Q: What does DFT-r2SCAN give for orthorhombic La2MnN4 (space group No. 62)?
A: The states at the Fermi level is 0.28 per eV per atom.

Task: estimate the DFT-HSE06 result for tetragonal NaAmO2 (space group No. 141).
Answer: calculated band gap 2.10 eV

Q: What does r²SCAN+rVV10 give for orthorhombic K2NaHgCl5 (space group No. 36)?
A: The field gradient Vzz (Na) is -1.19 ×10²¹ V/m², the field gradient's asymmetry (Na) is 0.83, the quadrupole coupling size (Na) is 2.99 MHz and the highest NQR line (Na) is 1.66 MHz.

Task: estimate the r²SCAN+rVV10 result for triclinic C10H18O4 (space group No. 2).
Answer: energy above hull 134 meV/atom, cohesive energy 4.45 eV/atom and density 1.30 g/cm³

Q: What does DFT-r2SCAN give for YMgPtZn (space group F-43m)?
A: The unscreened plasma energy of free electrons is 5.95 eV, the lowest plasmon is 12.93 eV, the plasmonic quality −ε1/ε2 at 633 nm is 1.4, the sunlight absorbed by an opaque piece is 33 %, the daylight through a 10 nm film is 58 % and the mean interband ε2 from 800 to 2500 nm is 31.

Q: What does DFT-r2SCAN give for monoclinic cesium persulfate (space group No. 14)?
A: The bulk over shear modulus is 2.13, the longitudinal sound speed is 2.85 km/s, the transverse sound speed is 1.53 km/s, the mean sound speed is 1.71 km/s, the Debye temperature is 193 K and the minimum lattice thermal conductivity is 0.47 W/(m K).

Task: estimate the DFT-r2SCAN result for orthorhombic yttrium oxyfluoride (space group No. 62).
Answer: gap slope with pressure 21.1 meV/GPa, calculated gap slope with log volume -3.17 eV and hydrostatic bulk modulus 151 GPa

Q: What does DFT-r2SCAN give for tetragonal Mg4Pt3Au (space group No. 123)?
A: The mean Bader basin volume (Mg) is 5.2 Å³, the mean Bader basin volume (Pt) is 26.5 Å³ and the mean Bader basin volume (Au) is 27.1 Å³.